Computed values

crystal & symmetry & method & reflectivity for light of wavelength 450 nm [%] & reflectivity for light of wavelength 550 nm [%] & reflectivity for light of wavelength 633 nm [%] & reflectivity for light of wavelength 650 nm [%] \\
\hline
Ca$_4$RhCu & C2/c & r²SCAN & 46 & 57 & 61 & 62 \\
tetragonal UBa$_2$Se$_2$S$_2$ & I4/mmm & r2SCAN+rVV10 & 25 & 22 & 20 & 20 \\
Zr$_8$In & I4/mmm & r²SCAN & 53 & 55 & 59 & 60 \\
Sc$_2$Rh$_4$Ir$_2$B & I4/mmm & r²SCAN & 56 & 47 & 48 & 51 \\
VNiRhZn & P4mm & r²SCAN & 50 & 54 & 57 & 57 \\
ordered LaSe$_{0.5}$S$_{0.5}$ & Pmmn & r2SCAN+rVV10 & 21 & 19 & 54 & 59 \\
Sc$_3$Ru$_2$PdGa$_3$ & P$\bar{6}$2m & r²SCAN & 52 & 51 & 47 & 48 \\
Y$_2$Zn$_2$In & Cmmm & r²SCAN & 48 & 42 & 46 & 48 \\
Mg$_3$Ni$_2$Ga$_3$ & Cmcm & r²SCAN & 53 & 60 & 67 & 68 \\
Mg4Ag3 & R-3 & r²SCAN & 82 & 82 & 74 & 72 \\
Ni2As3 & R-3c & r²SCAN & 59 & 60 & 60 & 61 \\
La$_2$RhPtP$_2$ & P$\bar{6}$m2 & r²SCAN & 42 & 33 & 40 & 42 \\
CaY$_5$Ag$_6$ & Cmmm & r²SCAN & 37 & 34 & 55 & 59 \\
ScHfPd4Si2 & Amm2 & r²SCAN & 51 & 49 & 49 & 51 \\
Ag$_3$TeS$_3$ & P2$_1$/m & r²SCAN & 33 & 36 & 30 & 28 \\
Mg6CuZn & I4/mmm & r²SCAN & 89 & 88 & 86 & 86 \\
Ba2AgZn5 & Cmcm & r²SCAN & 53 & 66 & 68 & 69 \\
Li$_3$La$_2$AlSn$_4$ & P$\bar{4}$m2 & r²SCAN & 55 & 51 & 50 & 49 \\
SrMg$_4$In$_{15}$ & P4/mmm & r²SCAN & 86 & 88 & 88 & 89 \\
BiCoPtO$_6$ & P$\bar{3}$1c & r2SCAN+U & 21 & 16 & 15 & 17 \\
Sc3Pd4Si4 & Immm & r²SCAN & 48 & 51 & 50 & 50 \\
LaMg$_6$Ag$_2$ & P4/mmm & r²SCAN & 80 & 76 & 73 & 74 \\
PdCuSn$_2$ & P2$_1$/m & r²SCAN & 64 & 68 & 72 & 72 \\
Sr$_2$RhPt & Amm2 & r²SCAN & 43 & 39 & 40 & 39 \\